First-principles data

Crystal  Symmetry  Theory  Bulk modulus [GPa]
Y6Se5S  C2/m, no. 12  r2SCAN  80
Y7Pd2Te2  Imm2, no. 44  r²SCAN+rVV10  65
MgOsO4  Cmmm  r2SCAN  168
La11Ni4In9  Cmmm, no. 65  r2SCAN  54
Sc9Mg3O2  P-3m1, no. 164  r2SCAN  73
IrAsSe  P213  r²SCAN+rVV10  174
Li16Mn7NbTe8O48  P1, no. 1  r²SCAN+U  152
Li2MgF4  P4122, no. 91  r2SCAN  66
Ni3Bi2S2  I213  r²SCAN+rVV10  81
La2Ni2O5  C2/c, no. 15  r²SCAN+U  136
Sc2NbCrC3  Cmcm, no. 63  r2SCAN  187
SrPd2Zn4  P42/mnm, no. 136  r2SCAN  89
CaHf2P3  P-3m1  r2SCAN  106
NbRuB  Cmcm  r2SCAN  257
Ti2VIn  P4/mmm, no. 123  r²SCAN+rVV10  117
Mg7In2  P-31m  r2SCAN  43